GdO2 (C2/m) by r2SCAN meta-GGA → heat of formation -3.12 eV per atom